Simulation summary

Task: estimate the r²SCAN+rVV10 result for C6H8N4S (C2/c, monoclinic).
Answer: calculated electronic band gap 3.1 eV

Task: estimate the HSE06 result for LiAg3Pd3O8 (C2/m, monoclinic).
Answer: calculated electronic band gap 1.2 eV

Task: estimate the HSE06 result for BaRh2BiSb (P21/m, monoclinic).
Answer: calculated electronic band gap 0.0 eV

Task: estimate the r2SCAN result for Zr3AsN (Cmcm, orthorhombic).
Answer: calculated electronic band gap 0.0 eV

Task: estimate the HSE06 result for low kalsilite (KAlSiO4).
Answer: calculated electronic band gap 6.3 eV

Task: estimate the r²SCAN+rVV10 result for Sr6TeSe5 (C2/m).
Answer: calculated electronic band gap 2.4 eV

Q: What does r2SCAN give for La6Mg2CO (Fm-3m, cubic)?
A: The calculated electronic band gap is 0.0 eV.

Q: What does HSE06 give for Tl2NpSnS4 (P2/m)?
A: The calculated electronic band gap is 0.8 eV.